Simulation summary

RPBE//r²SCAN+rVV10 gives the reaction H(surface) + 1/2 F2(g) → F(surface) + 1/2 H2(g) on H-terminated Si(110) (one H per top Si atom) with 0.8 H per nm² replaced by F (A = 1.25 nm² per surface cell) (remark: r2SCAN+rVV10 missed its lab check on metals) a mean reaction energy between zero coverage and this coverage of -3.54 eV. RPBE//r²SCAN+rVV10 predicts that the reaction O(surface) + 2 HBr(g) → 2 Br(surface) + H2O(g) on initially bare bixbyite In2O3(111), after replacing 6.8 O per nm² by 2 Br each (1.78 nm² cell) (remark: not checked against measurements; a rebuilt layer, which a real surface needn't reach) has a mean reaction energy between zero coverage and this coverage of -1.28 eV and an average ΔE of reaction over the coverage range from 5.1 per nm² to the present coverage of -0.73 eV. HSE06//r²SCAN+rVV10 gives the reaction O(surface) + 2 HF(g) → 2 F(surface) + H2O(g) on rearranged form of fluorinated rutile TiO2(110), with terminal F and bridging F, after replacing 0.9 O per nm² by 2 F each (A = 1.15 nm² per surface cell) (remark: not checked against measurements; sensitive to the slab's thickness) a mean reaction energy between zero coverage and this coverage of -0.89 eV. HSE06//r²SCAN+rVV10 predicts that the reaction NH2(surface) + 1/2 Cl2(g) → Cl(surface) + 1/2 N2(g) + H2(g) on rearranged form of α-cristobalite SiO2(101) with NH2, after replacing 4.9 NH2 per nm² by Cl (A = 1.63 nm² per surface cell) (remark: not checked against measurements; the surface is metastable, as it has a lower form) has a mean reaction energy between zero coverage and this coverage of -0.13 eV. rev-vdW-DF2//r²SCAN+rVV10 gives the reaction NH2(surface) + 1/2 F2(g) → F(surface) + 1/2 N2(g) + H2(g) on rearranged NH2- and NH-terminated amorphous Si3N4 surface in which 3.4 NH2 groups per nm² have been replaced by fluorine (A = 1.16 nm² per surface cell) (remark: not checked against measurements; its edge-sharing tetrahedra may be unusually reactive; one patch of a glass that a learned potential made) a mean reaction energy between zero coverage and this coverage of -2.69 eV. r²SCAN+rVV10 gives the reaction O(surface) + H2S(g) → S(surface) + H2O(g) on initially clean monoclinic HfO2(-111) with 1.5 O atoms per nm² replaced by S (A = 1.31 nm² per surface cell) (remark: not checked against measurements) a mean reaction energy between zero coverage and this coverage of -0.40 eV and an average ΔE of reaction over the coverage range from 0.8 per nm² to the present coverage of -0.32 eV. RPBE//r²SCAN+rVV10 predicts that the reaction I(g) → I(surface) on Al(110) slab, initially bare, with I surface coverage of 13.3 atoms per square nanometre (A = 0.90 nm² per surface cell) (remark: r2SCAN+rVV10 missed its lab check; a rebuilt layer, which a real surface needn't reach) has a mean reaction energy between zero coverage and this coverage of -1.67 eV. r²SCAN+rVV10 predicts that the reaction 1/2 F2(g) → F(surface) on clean p(2×2)-reconstructed Ge(100) surface with asymmetric (buckled) dimers after uptake of 12.5 F atoms/nm² (A = 1.28 nm² per surface cell) (remark: this method missed its lab check on metals; a rebuilt layer, which a real surface needn't reach) has a mean reaction energy between zero coverage and this coverage of -3.60 eV and an average ΔE of reaction over the coverage range from 9.4 per nm² to the present coverage of -3.44 eV. rev-vdW-DF2//r²SCAN+rVV10 gives the reaction O(surface) + 2 HF(g) → 2 F(surface) + H2O(g) on fluorinated wurtzite ZnO(0001) surface with an initial bridging F coverage of 5.6 nm⁻² and 2.8 O atoms per nm² each replaced by 2 F atoms (A = 1.08 nm² per surface cell) (remark: not checked against measurements; a rebuilt layer, which a real surface needn't reach; the polar slab has an unscreened field) a mean reaction energy between zero coverage and this coverage of -1.49 eV and an average ΔE of reaction over the coverage range from 1.9 per nm² to the present coverage of -1.46 eV. HSE06//r²SCAN+rVV10 predicts that the reaction O(surface) + F2(g) → 2 F(surface) + 1/2 O2(g) on rearranged clean β-Ga2O3(010) following O → 2 F substitution at 2.9 sites/nm² (A = 1.37 nm² per surface cell) (remark: not checked against measurements; a rebuilt layer, which a real surface needn't reach) has a mean reaction energy between zero coverage and this coverage of -5.15 eV. RPA@PBEsol//r²SCAN+rVV10 gives the reaction HCl(g) → HCl(surface, split or whole) on HCl-adsorbed AlN(10-10) (surface density 2.2 HCl nm⁻², no preadsorbed species) (A = 0.93 nm² per surface cell) (remark: not checked against measurements) a mean reaction energy between zero coverage and this coverage of -3.51 eV. HSE06//r²SCAN+rVV10 gives the reaction Cl(g) → Cl(surface) on Cl/GaAs(110) with 5.9 Cl atoms nm⁻² adsorbed on the originally clean surface (A = 1.35 nm² per surface cell) (remark: r2SCAN+rVV10 missed its lab check on metals; a rebuilt layer, which a real surface needn't reach) a mean reaction energy between zero coverage and this coverage of -3.08 eV. r²SCAN+rVV10 gives the reaction HF(g) → F(surface) + 1/2 H2(g) on TiN(111), with a full layer of O in the places of the next N, after adsorbing 3.2 F per nm² (A = 0.93 nm² per surface cell) (remark: not checked against measurements; a rebuilt layer, which a real surface needn't reach) a mean reaction energy between zero coverage and this coverage of -1.35 eV. RPBE//r²SCAN+rVV10 gives the reaction Cl(g) → Cl(surface) on Cu(111) slab, initially bare, with Cl surface coverage of 13.7 atoms per square nanometre (A = 0.66 nm² per surface cell) (remark: r2SCAN+rVV10 missed its lab check; a rebuilt layer, which a real surface needn't reach) a mean reaction energy between zero coverage and this coverage of -2.32 eV. rev-vdW-DF2//r²SCAN+rVV10 predicts that the reaction OH(surface) + 1/2 F2(g) → F(surface) + 1/2 O2(g) + 1/2 H2(g) on Si0.5Ge0.5(100), with OH on each dimer's Si and H on its Ge, on alternate sides of the row, after replacing 2.4 OH per nm² by F (A = 1.23 nm² per surface cell) (remark: r2SCAN+rVV10 missed its lab check on metals; one random arrangement of the alloy) has a mean reaction energy between zero coverage and this coverage of -0.67 eV. r²SCAN+rVV10 predicts that the reaction HBr(g) → Br(surface) + 1/2 H2(g) on Br/NiAl(110) with 4.3 Br atoms nm⁻² adsorbed on the originally clean surface (A = 0.92 nm² per surface cell) (remark: this method missed its lab check) has a mean reaction energy between zero coverage and this coverage of -1.43 eV.